DFT results

wurtzite-structure CdS (P6₃mc) with an I concentration of 1.2×10²¹ cm⁻³, i.e. 6.25% of the S replaced, ordered neutral dopants, r2SCAN+rVV10 lattice parameters of the pristine host, spin-orbit coupling neglected by TASK on r2SCAN geometries (remark: not checked against measurements) -> ratio of doped to pristine band group velocity at the Fermi level, with supercell folding corrected for 1, spectral weight of the unfolded band at the Fermi surface 83 %, I-projected weight of the band at EF 1.4 %, host band weight on the substitution site before doping (at the Fermi surface) 3.0 %
SiC (polytype 3C, space group F-43m, dopant Pb, Si-site dopant occupancy 6.25%, concentration 3.0×10²¹ cm⁻³), neutral dopants arranged periodically, fixed undoped r2SCAN cell, without spin-orbit interaction by TASK on r2SCAN geometries (remark: not checked against measurements) -> folding-corrected conduction band slope dE/dk relative to the undoped band's, at the energy one electron per dopant would fill up to 0.96, unfolded conduction-band spectral weight at the Fermi level expected for one electron per dopant 94 %, Pb contribution to the conduction band at the energy reached by filling it with one electron per dopant 6.4 %, CB weight on replaced host atom (undoped, at EF for n = N_dopant) 4.7 %
ZnTe (F-43m) with P replacing 3.12% of the Te atoms (5.6×10²⁰ cm⁻³), ordered neutral dopants, r2SCAN+rVV10 lattice parameters of the pristine host, spin-orbit coupling neglected by LAK on r2SCAN geometries (remark: not checked against measurements) -> ratio of doped to pristine band group velocity at the Fermi level, with supercell folding corrected for 0.98, spectral weight of the unfolded band at the Fermi surface 98 %, P-projected weight of the band at EF 3.1 %, host band weight on the substitution site before doping (at the Fermi surface) 2.6 %
GaN (hexagonal, P63mc) with 6.25% Sn occupancy on the N site (2.7×10²¹ cm⁻³), neutral dopants arranged periodically, fixed undoped r2SCAN cell, without spin-orbit interaction by HSE06 on r2SCAN geometries (remark: not checked against measurements) -> relative valence-band velocity after folding correction, at a hole filling of one per dopant 0.94, retained unfolding weight (valence band, at the level for 1 hole per dopant) 53 %, valence-band weight on Sn at the depth one hole per dopant would empty the band to 0.2 %, percentage of valence-band character on the replaced atom in the pristine host at the Fermi energy set by one hole per dopant 4.8 %